Computed values

r²SCAN run on TiSi₂ (Fddd), Sᵢ center, S takes a site of Si and pushes that atom out, under 1 bar each of H2S and H2, if no compound forms (remark: not checked against measurements; the lowest interstitial has a host atom off its site, which may take a high barrier to reach) finished: log10 of the sulfur solubility (atoms per host atom) at 800 °C = -13.3
r²SCAN+rVV10 on rescaled r²SCAN geometries run on Pt (Fm-3m), Sᵢ center, under 1 bar of S2, if no compound forms (remark: not checked against measurements; run without spin, though r2SCAN would give the crystal moments; the small cell strains the interstitial, raising its energy) finished: log10 of the sulfur solubility (atoms per host atom) at 100 °C = -30.1, log10 of the sulfur solubility (atoms per host atom) at 400 °C = -18.9, log10 of the sulfur solubility (atoms per host atom) at 800 °C = -13.7